At the r²SCAN level, H|Si1Ge1|H with 15×10¹² holes per cm² shows a V$_g$ of -1.38 V and a SiO₂-equivalent thickness of the total gate capacitance of 1.78 nm.
At the VASP (PBE, rigid bands) level, CH3|Ge4|H with 4.5×10¹² holes per cm² shows a V$_g$ of 0.697 V and a SiO₂-equivalent thickness of the total gate capacitance of 1.84 nm.
According to VASP (PBE, rigid bands), CN/Si$_1$Ge$_1$/Br under 2% tensile strain at an electron density of 2×10¹³ cm⁻² has a V$_g$ of -1.40 V and a SiO₂-equivalent thickness of the total gate capacitance of 1.82 nm.
According to our DFT code (LDA, charged gate), Cl|Ge1Si2Ge2|H at −1% strain with 9×10¹² electrons per cm² has a V$_g$ of -0.480 V and a SiO₂-equivalent thickness of the total gate capacitance of 1.61 nm.
According to r²SCAN, H|Si4|Cl at −2% strain with 19.7×10¹² holes per cm² has a V$_g$ of -1.64 V and a SiO₂-equivalent thickness of the total gate capacitance of 1.78 nm.
At the Quantum ESPRESSO (PBE, charged gate) level, F|Si2Ge4|H with 3×10¹² electrons per cm² shows a V$_g$ of -0.911 V and a SiO₂-equivalent thickness of the total gate capacitance of 2.03 nm.
At the r²SCAN level, CH3|Ge1Si1|H at −0.48% strain with 20×10¹² electrons per cm² shows a V$_g$ of 3.62 V and a SiO₂-equivalent thickness of the total gate capacitance of 1.65 nm.
At the VASP (PBE, rigid bands) level, CCH|Si1Ge2Si1|H at +1% strain with 4×10¹² electrons per cm² shows a V$_g$ of 2.61 V and a SiO₂-equivalent thickness of the total gate capacitance of 2.20 nm.